Calculated properties

| Compound | Space group | Case | Functional | Theoretical E_gap [eV] | lab value |
|---|---|---|---|---|---|
| SnBaS2 | P2_1/c | +2% isotropic strain within the (010) plane | PBEsol | 1.64 | unstrained SnBaS2 (monoclinic, P21/c): band gap = 2.4 eV |